Relaxed structures from a DFT study of interstitial H in amorphous In2O3 (in cells of 150 atoms)

They can include metastable forms and reference structures, such as a clean host or a free molecule. Learned potentials proposed many of the starting structures, and made any amorphous part.

A periodic cell (1 H, 60 In and 90 O atoms, charge -1), relaxed in r2SCAN:
151
Lattice="12.4862 0 0 0 12.4862 0 0 0 12.4862" pbc="T T T"
In 11.436 6.613 0.09
O 0.469 0.775 0.334
O 8.172 3.671 0.321
O 3.794 3.132 0.543
In 5.929 3.568 0.538
In 12.25 2.856 0.594
O 4.55 8.196 0.599
In 2.603 1.331 0.658
O 2.428 10.251 0.688
In 2.386 7.961 0.764
In 8.056 8.985 0.846
O 4.492 0.13 0.858
In 4.53 10.419 0.907
O 8.52 0.791 1.105
O 12.394 5.054 1.137
In 8.249 5.731 1.133
O 11.684 10.617 1.139
In 9.969 11.755 1.113
O 6.624 10.676 1.192
In 2.356 4.737 1.426
O 0.337 8.034 1.354
O 9.593 7.488 1.475
In 6.43 0.551 1.553
O 6.185 5.3 1.749
O 1.467 2.897 1.89
In 8.954 2.699 2.053
In 0.533 11.925 2.057
In 5.172 7.013 2.231
O 6.534 2.544 2.349
O 2.918 6.6 2.331
O 8.975 10.314 2.342
O 11.098 2.748 2.414
O 2.316 0.444 2.622
O 9.347 4.835 2.698
O 10.993 0.082 2.796
O 7.005 8.158 2.783
In 11.726 4.707 3.095
O 4.471 10.229 3.061
O 3.555 4.14 3.169
In 0.402 8.554 3.449
In 6.868 10.346 3.386
In 9.932 7.489 3.488
O 6.137 12.406 3.549
O 0.815 10.627 3.662
In 3.945 12.183 3.77
In 2.137 2.598 3.876
In 5.383 3.522 3.852
O 11.838 6.677 3.89
In 10.199 11.038 4.051
O 8.934 2.163 4.151
O 1.105 4.538 4.28
O 4.723 7.144 4.28
O 10.925 9.12 4.374
In 11.102 1.772 4.478
In 2.918 5.867 4.473
O 6.734 5.008 4.59
O 2.067 8.118 4.642
O 3.827 1.57 4.683
In 8.787 4.385 4.726
In 3.985 9.113 4.8
O 8.824 6.589 4.93
In 6.792 7.284 4.857
O 8.291 11.333 4.901
O 0.723 1.535 4.975
O 10.916 4.072 5.002
In 7.443 0.853 5.092
O 6.186 9.383 5.19
O 11.291 12.245 5.37
O 6.222 2.522 5.474
In 0.966 11.616 5.486
O 3.246 11.099 5.551
O 4.149 4.484 5.752
In 12.365 5.359 6.011
O 1.927 6.109 6.392
In 6.165 4.511 6.647
O 8.74 8.703 6.603
In 10.841 8.979 6.609
O 0.402 9.778 6.596
O 6.189 12.312 6.606
In 4.657 1.548 6.68
In 7.394 10.306 6.727
H 10.185 10.7 6.653
O 8.559 1.259 6.944
O 11.027 1.94 6.859
O 8.453 4.486 6.871
O 6.662 6.724 6.902
O 11.132 6.862 6.943
In 1.753 8.157 6.858
O 3.802 8.604 6.908
In 0.61 1.976 7.127
In 8.86 6.638 7.15
In 10.204 12.445 7.216
O 2.819 2.4 7.433
O 1.142 12.42 7.403
O 0.567 4.049 7.515
In 2.914 4.545 7.493
In 4.007 10.773 7.6
In 9.52 2.986 7.89
O 6.11 2.557 8.037
In 5.197 7.514 8.215
O 5.832 9.82 8.194
O 4.934 5.178 8.302
O 4.278 0.192 8.437
In 7.137 0.664 8.399
O 8.428 11.278 8.379
O 0.891 7.679 8.641
In 0.37 10.771 8.599
O 11.138 9.427 8.766
O 2.431 10.35 8.898
O 9.41 7.148 9.056
O 11.113 12.116 9.061
In 2.652 1.253 9.247
O 10.657 4.035 9.275
In 11.433 7.362 9.347
O 0.608 1.801 9.414
O 2.28 4.807 9.472
O 8.508 2.055 9.675
In 5.937 3.835 9.652
In 0.23 3.977 9.74
O 3.867 7.466 9.845
O 6.457 7.832 9.948
In 9.756 10.52 9.904
O 7.73 4.834 9.979
O 4.263 2.434 10.203
In 1.931 6.806 10.207
In 6.501 10.039 10.178
O 6.795 12.24 10.3
In 8.206 6.834 10.618
O 12.408 5.964 10.651
In 11.92 0.595 10.841
O 0.43 11.105 10.761
In 9.368 3.841 10.93
In 2.574 10.554 10.968
In 4.952 0.462 11.103
O 2.834 0.286 11.155
In 3.204 4.009 11.17
O 8.304 9.613 11.208
O 4.733 10.619 11.206
O 11.002 8.284 11.337
O 1.661 8.566 11.346
In 8.33 0.942 11.41
O 5.25 4.85 11.396
In 5.124 6.967 11.427
O 9.948 12.014 11.493
O 1.214 3.357 11.596
O 10.719 2.29 11.709
O 9.636 5.733 11.89
O 6.405 1.678 12.079
In 12.428 9.523 12.125
O 2.77 5.985 12.164
O 7.177 7.21 12.459

A periodic cell (1 H, 60 In and 90 O atoms, charge -1), relaxed in HSE06:
151
Lattice="12.4862 0 0 0 12.4862 0 0 0 12.4862" pbc="T T T"
In 11.456 6.581 0.058
O 0.495 0.794 0.341
O 8.186 3.658 0.334
O 3.798 3.129 0.539
In 5.938 3.575 0.538
In 12.274 2.869 0.599
O 4.565 8.161 0.59
In 2.615 1.323 0.672
In 2.403 7.939 0.744
O 2.481 10.206 0.655
In 8.043 8.976 0.844
O 4.504 0.12 0.867
In 4.546 10.405 0.909
O 8.507 0.79 1.109
O 12.369 5.049 1.137
In 8.264 5.724 1.125
O 11.701 10.661 1.094
In 9.951 11.743 1.098
O 6.619 10.654 1.213
In 2.398 4.725 1.439
O 0.37 8.052 1.356
O 9.554 7.484 1.492
In 6.423 0.569 1.58
O 6.199 5.318 1.72
O 1.487 2.91 1.894
In 8.978 2.692 2.054
In 0.486 11.971 2.078
In 5.176 7.008 2.232
O 6.506 2.556 2.349
O 2.938 6.584 2.327
O 8.979 10.308 2.322
O 11.113 2.753 2.427
O 2.306 0.426 2.613
O 9.334 4.815 2.698
O 10.961 0.078 2.777
O 6.975 8.166 2.79
In 11.725 4.723 3.095
O 4.459 10.235 3.073
O 3.564 4.125 3.191
In 0.401 8.559 3.44
In 6.847 10.345 3.389
In 9.929 7.514 3.488
O 6.123 12.407 3.557
O 0.783 10.637 3.655
O 11.821 6.7 3.844
In 3.924 12.175 3.781
In 2.128 2.607 3.885
In 5.389 3.518 3.864
In 10.176 11.048 4.042
O 8.929 2.172 4.153
O 1.101 4.561 4.273
O 4.714 7.147 4.276
O 10.913 9.139 4.377
In 11.094 1.798 4.49
In 2.919 5.864 4.474
O 6.733 4.997 4.6
O 2.058 8.126 4.641
O 3.791 1.546 4.702
In 8.79 4.406 4.72
In 3.979 9.109 4.804
O 8.802 6.617 4.913
In 6.773 7.285 4.856
O 8.274 11.331 4.885
O 0.701 1.577 4.971
O 10.913 4.101 4.997
In 7.442 0.854 5.104
O 6.187 9.381 5.196
O 11.265 12.265 5.344
O 6.2 2.508 5.478
In 0.926 11.576 5.486
O 3.234 11.075 5.553
O 4.149 4.501 5.761
In 12.367 5.348 6.021
O 1.923 6.102 6.385
In 6.166 4.512 6.643
O 8.751 8.721 6.641
In 10.84 8.989 6.617
O 0.394 9.757 6.613
O 6.22 12.321 6.618
In 4.647 1.542 6.682
In 7.389 10.314 6.731
H 10.191 10.724 6.675
O 11.036 1.957 6.862
O 8.463 4.493 6.864
O 6.665 6.732 6.898
O 11.134 6.872 6.905
In 1.744 8.141 6.851
O 3.789 8.593 6.914
O 8.58 1.26 6.951
In 0.619 1.971 7.127
In 8.868 6.654 7.132
In 10.234 12.469 7.216
O 2.818 2.413 7.442
O 1.072 12.401 7.364
O 0.566 4.042 7.516
In 2.918 4.547 7.491
In 3.98 10.759 7.602
In 9.523 2.994 7.892
O 6.108 2.552 8.044
In 5.206 7.521 8.216
O 5.814 9.826 8.194
O 4.952 5.172 8.291
O 4.223 0.193 8.37
In 7.153 0.676 8.395
O 8.405 11.276 8.391
O 0.892 7.661 8.633
In 0.362 10.778 8.613
O 11.129 9.438 8.788
O 2.418 10.366 8.91
O 9.438 7.081 9.051
O 11.109 12.128 9.071
In 2.68 1.283 9.267
O 10.665 3.989 9.291
O 0.636 1.784 9.411
In 11.442 7.382 9.359
O 2.292 4.806 9.466
In 5.925 3.838 9.646
O 8.525 2.04 9.689
In 0.238 3.968 9.732
O 3.889 7.429 9.849
O 6.48 7.83 9.934
In 9.743 10.559 9.895
O 7.727 4.793 10.01
O 4.271 2.438 10.218
In 1.939 6.801 10.198
In 6.508 10.052 10.164
O 6.767 12.265 10.285
O 12.415 5.955 10.624
In 8.21 6.785 10.594
O 0.436 11.108 10.767
In 11.932 0.602 10.852
In 9.384 3.815 10.943
In 2.585 10.553 10.972
In 4.957 0.46 11.143
O 2.859 0.287 11.158
In 3.199 4.013 11.174
O 8.297 9.668 11.211
O 4.75 10.616 11.207
O 1.666 8.553 11.336
In 8.3 0.931 11.413
O 5.244 4.85 11.395
In 5.162 6.966 11.417
O 11.041 8.26 11.357
O 9.933 12.039 11.493
O 1.215 3.359 11.579
O 10.762 2.299 11.719
O 9.644 5.715 11.889
O 6.402 1.676 12.101
In 12.45 9.515 12.133
O 2.74 5.961 12.174
O 7.208 7.205 12.428

A periodic cell (60 In and 90 O atoms), relaxed in r2SCAN:
150
Lattice="12.4862 0 0 0 12.4862 0 0 0 12.4862" pbc="T T T"
In 11.417 6.65 0.022
O 8.162 3.711 0.286
O 0.436 0.786 0.379
In 12.238 2.894 0.549
O 3.789 3.131 0.52
In 5.933 3.564 0.491
In 2.594 1.329 0.632
O 4.534 8.204 0.588
O 2.417 10.256 0.696
O 4.491 0.141 0.831
In 2.381 7.942 0.763
In 8.053 9.002 0.837
In 4.519 10.434 0.908
O 8.545 0.825 1.117
O 12.354 5.076 1.08
In 8.243 5.755 1.094
O 6.622 10.695 1.172
O 11.688 10.693 1.23
In 9.987 11.824 1.198
In 2.411 4.706 1.421
O 9.609 7.519 1.421
O 0.329 8.06 1.36
In 6.431 0.552 1.529
O 6.163 5.278 1.763
O 1.433 2.918 1.881
In 8.909 2.756 2.033
In 5.183 7.028 2.204
In 0.542 11.983 2.154
O 6.554 2.556 2.308
O 2.922 6.571 2.324
O 11.06 2.755 2.365
O 8.953 10.354 2.352
O 2.343 0.482 2.616
O 9.355 4.908 2.678
O 7.001 8.178 2.743
O 10.997 0.08 3.081
In 11.793 4.692 3.053
O 4.478 10.232 3.06
O 3.547 4.082 3.179
In 10.004 7.413 3.423
In 6.849 10.367 3.367
In 0.459 8.542 3.452
O 6.122 12.427 3.531
O 0.875 10.629 3.695
In 5.438 3.622 3.775
In 3.945 12.169 3.794
In 2.097 2.52 3.869
O 11.909 6.627 3.896
O 8.898 2.228 4.137
In 10.134 10.945 4.097
O 1.111 4.448 4.302
O 4.743 7.139 4.254
O 10.983 9.058 4.283
In 11.046 1.882 4.431
In 2.93 5.838 4.461
O 6.764 5.057 4.58
O 2.112 8.073 4.638
In 8.808 4.449 4.709
O 3.704 1.488 4.771
In 6.805 7.304 4.816
In 4.007 9.097 4.802
O 0.6 1.356 4.924
O 8.848 6.656 4.909
O 8.269 11.396 4.921
O 10.92 4.086 4.963
In 7.411 0.899 5.072
O 6.217 9.392 5.173
O 6.165 2.55 5.407
In 1.008 11.52 5.547
O 3.281 11.054 5.575
O 4.182 4.523 5.747
O 11.115 11.328 5.931
In 12.36 5.375 5.992
O 1.924 6.066 6.382
O 8.913 8.886 6.524
In 10.989 9.103 6.513
In 6.202 4.541 6.627
O 0.57 9.701 6.637
O 6.177 12.343 6.602
In 4.64 1.579 6.671
O 10.999 1.824 6.693
In 7.401 10.339 6.707
O 8.485 4.545 6.841
O 8.516 1.31 6.936
O 6.74 6.803 6.886
O 11.173 6.921 6.92
In 1.846 8.089 6.894
O 3.87 8.587 6.916
In 0.589 1.946 7.091
In 8.929 6.773 7.094
In 10.113 12.453 7.338
O 2.792 2.412 7.427
O 1.164 12.416 7.409
O 0.503 4.009 7.473
In 2.942 4.541 7.478
In 4.047 10.79 7.613
In 9.518 3.002 7.817
O 6.102 2.607 7.99
In 5.226 7.5 8.21
O 5.886 9.859 8.19
O 4.965 5.221 8.274
O 8.543 11.301 8.311
In 7.099 0.701 8.391
O 4.302 0.219 8.459
In 0.409 10.778 8.618
O 0.919 7.704 8.662
O 11.145 9.5 8.656
O 2.471 10.38 8.915
O 9.407 7.243 9.032
O 11.128 12.126 9.11
In 2.641 1.258 9.238
O 10.649 3.997 9.22
In 11.444 7.42 9.285
O 0.589 1.795 9.382
O 2.267 4.814 9.439
O 8.502 2.05 9.65
In 5.936 3.858 9.628
In 0.222 3.978 9.692
O 3.86 7.461 9.831
O 7.731 4.848 9.943
O 6.447 7.844 9.944
In 9.805 10.479 9.953
O 4.274 2.447 10.182
In 1.921 6.807 10.223
In 6.494 10.033 10.194
O 6.823 12.223 10.261
O 12.371 5.978 10.603
In 8.197 6.843 10.58
O 0.44 11.111 10.784
In 11.93 0.601 10.862
In 9.361 3.846 10.884
In 2.579 10.55 10.981
O 2.829 0.301 11.148
In 4.959 0.459 11.073
In 3.194 4.008 11.139
O 8.305 9.6 11.194
O 4.737 10.633 11.207
O 11.04 8.387 11.286
In 8.367 0.925 11.39
O 5.245 4.856 11.377
In 5.11 6.973 11.415
O 1.65 8.567 11.366
O 1.207 3.34 11.549
O 9.961 11.987 11.549
O 10.698 2.293 11.684
O 9.626 5.757 11.834
O 6.433 1.657 12.055
O 2.766 5.97 12.154
In 12.451 9.58 12.205
O 7.162 7.215 12.444

A periodic cell (1 H, 60 In and 90 O atoms, charge +1), relaxed in r2SCAN:
151
Lattice="12.4862 0 0 0 12.4862 0 0 0 12.4862" pbc="T T T"
In 11.438 6.624 0.022
O 8.197 3.731 0.278
O 0.435 0.747 0.385
In 5.957 3.614 0.515
In 2.593 1.432 0.589
In 12.28 2.868 0.581
O 3.843 3.201 0.571
O 4.485 8.249 0.589
O 2.353 10.361 0.746
O 4.506 0.172 0.8
In 2.349 7.917 0.771
In 8.069 9.064 0.854
In 4.511 10.47 0.923
O 8.552 0.87 1.117
O 12.404 5.057 1.083
In 8.247 5.806 1.07
O 6.612 10.729 1.181
O 11.703 10.698 1.191
In 10.069 11.928 1.297
O 9.607 7.55 1.416
O 0.313 8.061 1.357
In 6.435 0.577 1.54
In 2.403 4.716 1.45
O 6.199 5.358 1.717
O 1.454 2.905 1.9
In 0.925 11.659 1.882
In 8.867 2.793 2.061
In 5.158 7.059 2.199
O 6.546 2.589 2.328
O 11.023 2.75 2.324
O 2.907 6.589 2.341
O 8.96 10.389 2.351
O 2.407 0.475 2.591
O 9.359 4.963 2.684
O 6.975 8.209 2.742
In 11.747 4.681 3.03
O 4.453 10.246 3.067
O 10.84 0.092 3.2
O 3.526 4.105 3.21
In 9.972 7.394 3.422
In 6.838 10.377 3.379
In 0.425 8.485 3.478
O 6.13 12.445 3.541
O 0.843 10.575 3.668
In 5.383 3.566 3.831
In 3.964 12.189 3.829
In 2.078 2.489 3.87
O 11.878 6.601 3.877
In 10.114 10.899 4.146
O 8.862 2.276 4.154
O 1.086 4.428 4.282
O 4.702 7.157 4.25
In 11.027 1.866 4.407
O 10.955 9.009 4.353
In 2.926 5.837 4.485
O 6.721 5.051 4.57
In 8.773 4.47 4.71
O 2.067 8.06 4.692
O 3.737 1.536 4.763
In 6.75 7.302 4.791
In 3.954 9.102 4.815
O 0.587 1.353 4.933
O 10.889 4.056 4.944
O 8.791 6.69 4.917
O 8.246 11.383 4.962
In 7.42 0.911 5.082
O 6.185 9.396 5.183
O 6.17 2.555 5.459
In 0.932 11.485 5.506
O 3.244 11.057 5.574
O 4.161 4.513 5.778
In 12.388 5.275 5.94
O 11.097 11.259 6.001
O 1.909 6.039 6.394
In 6.171 4.545 6.633
O 8.912 8.903 6.646
In 10.974 9.012 6.587
O 6.172 12.375 6.607
In 4.642 1.575 6.693
O 11.01 1.857 6.72
O 0.506 9.653 6.724
In 7.361 10.353 6.711
O 8.449 4.569 6.843
O 8.517 1.366 6.95
O 6.669 6.818 6.869
O 11.111 6.772 6.856
O 3.811 8.58 6.938
In 1.795 8.044 6.974
In 0.616 1.93 7.074
In 8.809 6.785 7.091
In 10.105 0.012 7.306
O 2.8 2.402 7.444
O 1.143 12.386 7.352
O 0.507 3.987 7.516
In 2.921 4.535 7.517
In 3.986 10.79 7.617
In 9.548 3.065 7.799
O 6.104 2.613 8.039
In 5.177 7.501 8.215
O 5.846 9.89 8.188
O 4.95 5.226 8.295
O 8.515 11.369 8.292
In 7.1 0.731 8.388
O 4.281 0.206 8.473
In 0.397 10.842 8.616
O 0.723 7.483 8.656
O 11.111 9.502 8.864
O 2.423 10.303 8.912
In 11.386 6.464 9.012
O 9.471 7.202 8.997
O 10.693 4.267 9.126
O 11.11 12.148 9.096
In 2.695 1.324 9.287
O 0.61 1.721 9.367
O 2.252 4.772 9.485
In 5.976 3.906 9.644
H 11.271 8.849 9.602
O 8.609 2.122 9.68
In 0.269 3.78 9.84
O 3.822 7.447 9.844
O 7.757 4.925 9.935
O 6.443 7.874 9.915
In 9.696 10.688 9.968
O 4.315 2.464 10.225
In 1.868 6.804 10.244
In 6.458 10.053 10.188
O 6.836 12.257 10.271
In 8.243 6.953 10.576
O 12.426 5.761 10.71
O 0.423 11.099 10.78
In 11.961 0.587 10.889
In 9.382 3.908 10.86
In 2.558 10.571 10.973
O 2.83 0.294 11.148
In 4.967 0.476 11.1
In 3.27 4.066 11.169
O 11.076 8.267 11.204
O 8.303 9.651 11.167
O 4.711 10.632 11.222
In 8.326 0.983 11.413
O 5.282 4.914 11.385
In 5.128 7.029 11.415
O 1.665 8.599 11.386
O 10.978 2.526 11.45
O 1.403 3.144 11.63
O 9.987 12.126 11.592
O 9.631 5.794 11.821
O 6.432 1.706 12.065
In 12.359 9.527 12.144
O 2.728 5.982 12.171
O 7.179 7.303 12.418

A periodic cell (1 H, 60 In and 90 O atoms, charge +1), relaxed in HSE06:
151
Lattice="12.4862 0 0 0 12.4862 0 0 0 12.4862" pbc="T T T"
O 8.214 3.724 0.277
O 0.468 0.769 0.379
In 5.981 3.617 0.496
In 2.602 1.438 0.582
In 12.302 2.885 0.58
O 3.868 3.195 0.56
O 4.48 8.227 0.598
O 2.369 10.391 0.727
O 4.525 0.169 0.799
In 2.36 7.864 0.769
In 8.059 9.061 0.855
In 4.51 10.469 0.932
O 8.545 0.866 1.119
O 12.329 5.06 1.062
In 8.256 5.801 1.064
O 6.599 10.71 1.212
O 11.728 10.748 1.168
In 10.061 11.924 1.303
O 9.569 7.539 1.436
O 0.366 8.096 1.389
In 2.489 4.685 1.467
In 6.434 0.585 1.557
O 6.204 5.365 1.698
O 1.473 2.93 1.896
In 0.956 11.661 1.87
In 8.88 2.788 2.06
In 5.175 7.061 2.209
O 6.554 2.598 2.311
O 11.034 2.756 2.319
O 2.946 6.55 2.346
O 8.97 10.38 2.332
O 2.421 0.481 2.576
O 9.333 4.939 2.681
O 6.955 8.216 2.755
In 11.747 4.694 3.017
O 4.434 10.251 3.08
O 10.781 0.101 3.216
O 3.554 4.062 3.238
In 9.972 7.409 3.426
In 6.816 10.38 3.386
In 0.422 8.5 3.487
O 6.112 12.452 3.544
O 0.828 10.596 3.67
In 5.43 3.583 3.806
In 3.949 12.179 3.845
In 2.074 2.485 3.871
O 11.864 6.614 3.851
O 8.853 2.289 4.156
In 10.088 10.903 4.15
O 1.093 4.448 4.257
O 4.703 7.162 4.252
In 11.02 1.88 4.397
O 10.945 9.022 4.354
In 2.937 5.823 4.487
O 6.725 5.053 4.581
In 8.78 4.482 4.704
O 2.063 8.073 4.691
O 3.667 1.479 4.813
In 6.742 7.312 4.804
In 3.954 9.095 4.828
O 0.566 1.398 4.925
O 10.894 4.068 4.925
O 8.78 6.706 4.907
O 8.216 11.372 4.942
In 7.416 0.916 5.089
O 6.182 9.397 5.192
O 6.134 2.543 5.439
In 0.912 11.451 5.515
O 3.238 11.025 5.587
O 4.153 4.539 5.795
In 12.394 5.26 5.922
O 11.058 11.243 6.01
O 1.899 6.036 6.376
In 6.16 4.54 6.623
In 10.955 9.021 6.592
O 6.201 12.389 6.616
In 4.626 1.571 6.692
O 11.011 1.863 6.725
O 8.904 8.905 6.672
O 0.484 9.638 6.745
In 7.358 10.367 6.716
O 8.452 4.568 6.83
O 11.116 6.771 6.835
O 6.669 6.817 6.872
O 8.533 1.369 6.951
In 1.782 8.033 6.957
O 3.798 8.56 6.957
In 0.618 1.93 7.069
In 8.807 6.788 7.081
In 10.124 0.024 7.322
O 1.075 12.373 7.325
O 2.793 2.42 7.456
O 0.501 3.985 7.504
In 2.906 4.54 7.515
In 3.968 10.776 7.625
In 9.551 3.07 7.789
O 6.102 2.617 8.028
In 5.172 7.485 8.221
O 5.839 9.909 8.19
O 4.958 5.224 8.286
O 8.527 11.383 8.293
O 4.233 0.211 8.408
In 7.114 0.749 8.378
O 0.736 7.459 8.645
In 0.391 10.841 8.634
O 11.1 9.503 8.904
O 2.415 10.328 8.929
In 11.399 6.431 8.966
O 9.478 7.148 8.992
O 10.692 4.25 9.115
O 11.118 12.149 9.11
In 2.715 1.346 9.294
O 0.635 1.716 9.368
O 2.254 4.771 9.483
In 5.958 3.908 9.63
H 11.255 8.849 9.633
O 8.63 2.109 9.695
In 0.271 3.764 9.851
O 7.748 4.882 9.945
O 3.835 7.412 9.861
O 6.451 7.876 9.906
In 9.692 10.717 9.976
O 4.33 2.471 10.229
In 1.868 6.803 10.242
In 6.455 10.064 10.18
O 6.809 12.283 10.248
In 8.222 6.892 10.545
O 12.421 5.755 10.674
O 0.433 11.098 10.792
In 11.979 0.59 10.899
In 9.395 3.889 10.855
In 2.565 10.581 10.983
O 2.86 0.305 11.141
In 4.976 0.48 11.128
In 3.273 4.072 11.164
O 8.282 9.725 11.179
O 4.72 10.626 11.232
O 11.098 8.277 11.262
In 8.309 0.97 11.413
O 11.041 2.558 11.424
O 5.279 4.92 11.38
In 5.15 7.037 11.418
O 1.689 8.588 11.401
O 1.427 3.144 11.625
O 9.988 12.155 11.598
O 9.614 5.784 11.803
O 6.439 1.702 12.077
O 2.698 5.952 12.186
In 12.396 9.524 12.172
O 7.195 7.303 12.397
In 11.425 6.601 12.464

A periodic cell (1 H, 60 In and 90 O atoms, charge +1), relaxed in r2SCAN:
151
Lattice="12.4862 0 0 0 12.4862 0 0 0 12.4862" pbc="T T T"
In 11.419 6.609 0.031
O 0.493 0.741 0.332
O 8.167 3.722 0.312
O 3.803 3.182 0.539
In 5.946 3.58 0.508
In 2.62 1.394 0.645
In 12.256 2.836 0.552
O 4.491 8.232 0.619
O 2.359 10.378 0.738
O 4.51 0.164 0.843
In 2.361 7.899 0.784
In 8.081 9.037 0.845
In 4.508 10.451 0.933
O 8.562 0.826 1.111
O 12.384 5.04 1.083
In 8.244 5.769 1.11
O 6.605 10.708 1.192
O 11.715 10.673 1.192
In 10.085 11.897 1.243
O 0.316 8.028 1.343
O 9.615 7.522 1.422
In 2.386 4.706 1.46
In 6.458 0.548 1.562
O 6.172 5.295 1.775
O 1.441 2.89 1.88
In 0.924 11.661 1.851
In 8.899 2.753 2.048
In 5.192 7.043 2.217
O 6.545 2.558 2.323
O 2.915 6.562 2.348
O 8.958 10.384 2.321
O 11.05 2.737 2.353
O 2.39 0.47 2.621
O 9.374 4.932 2.697
O 7.011 8.187 2.77
O 10.882 0.085 3.147
In 11.762 4.661 3.051
O 4.457 10.236 3.066
O 3.527 4.064 3.208
In 9.967 7.381 3.429
In 6.839 10.361 3.383
In 0.424 8.472 3.455
O 0.89 10.538 3.602
O 6.114 12.428 3.563
In 5.426 3.616 3.792
In 3.955 12.172 3.846
In 2.07 2.486 3.874
O 11.88 6.594 3.909
O 8.863 2.245 4.148
In 10.09 10.921 4.091
O 1.092 4.422 4.308
O 4.733 7.137 4.258
O 10.954 9.034 4.286
In 11.021 1.833 4.416
In 2.922 5.825 4.48
O 6.753 5.049 4.592
O 2.088 8.036 4.646
In 8.796 4.435 4.723
O 3.668 1.49 4.811
In 6.788 7.31 4.837
In 3.97 9.084 4.788
O 8.831 6.643 4.935
O 8.239 11.383 4.947
O 0.592 1.313 4.966
O 10.907 4.048 4.972
In 7.394 0.898 5.099
O 6.176 9.4 5.193
O 6.136 2.543 5.438
In 0.875 11.496 5.405
O 3.208 11.032 5.564
O 4.176 4.546 5.771
O 11.123 11.332 5.912
In 12.331 5.37 5.976
O 1.89 6.07 6.406
O 8.878 8.877 6.53
In 10.95 9.079 6.497
In 6.197 4.536 6.639
O 0.537 9.704 6.604
In 4.597 1.6 6.695
O 11.019 1.806 6.716
In 7.385 10.345 6.722
O 6.158 12.332 6.674
O 8.534 1.319 6.927
O 8.473 4.531 6.86
O 6.721 6.794 6.897
O 11.169 6.914 6.941
In 1.821 8.091 6.887
O 3.855 8.566 6.915
In 0.589 2.028 7.08
In 8.899 6.758 7.106
O 1.163 12.372 7.341
In 10.123 12.444 7.34
O 2.733 2.487 7.46
O 0.437 4.062 7.509
In 2.951 4.595 7.502
H 2.13 12.359 7.492
In 4.074 10.729 7.575
In 9.55 3.009 7.821
O 6.066 2.58 8.034
O 3.942 0.224 8.242
In 5.224 7.495 8.225
O 5.881 9.842 8.213
O 4.97 5.221 8.298
O 8.546 11.321 8.324
In 7.144 0.726 8.402
O 11.067 9.447 8.643
In 0.388 10.585 8.645
O 0.896 7.865 8.711
O 2.466 10.38 8.885
O 9.376 7.199 9.038
O 11.199 12.06 9.066
O 10.642 4.01 9.249
O 0.572 1.787 9.336
In 11.412 7.365 9.258
In 2.655 1.464 9.375
O 2.264 4.846 9.457
In 5.947 3.873 9.65
O 8.537 2.018 9.657
In 0.215 3.983 9.713
O 3.859 7.469 9.846
In 9.786 10.483 9.948
O 7.738 4.83 9.975
O 6.448 7.846 9.959
O 4.311 2.479 10.249
In 1.909 6.856 10.22
In 6.477 10.033 10.219
O 6.768 12.229 10.251
O 12.391 5.983 10.596
In 8.191 6.83 10.605
In 11.941 0.568 10.835
O 0.445 11.064 10.775
In 9.365 3.825 10.911
In 2.575 10.589 10.957
O 2.858 0.323 11.159
In 4.979 0.468 11.168
In 3.212 4.092 11.173
O 8.293 9.633 11.204
O 4.711 10.623 11.239
O 11.007 8.324 11.261
In 8.378 0.9 11.404
O 5.253 4.897 11.397
In 5.116 7.013 11.438
O 1.697 8.611 11.408
O 1.253 3.283 11.529
O 9.995 11.988 11.544
O 10.732 2.277 11.673
O 9.627 5.743 11.849
O 6.464 1.671 12.077
O 2.724 5.989 12.175
In 12.395 9.52 12.153
O 7.16 7.247 12.467
